DFT results

Compound	System	Method	Remark	Bader charge of the reacting C atom at the transition state [e]	Bader charge of the reacting H atom at the transition state [e]
clean (0001) surface of ruthenium	reaction Ru(chd)(CO)3 → C9H7O3Ru* + H* (by C-H scission; Ru(chd)(CO)3 = tricarbonyl(1,3-cyclohexadiene)ruthenium) at a full inhibitor layer of butanethiol (bound by BuSH → C4H9S* + ½ H2; 5.7 per nm²), less one molecule per cell,, surface cell area 1.57 nm²	r2SCAN+rVV10	an unconfirmed saddle	-0.04	-0.16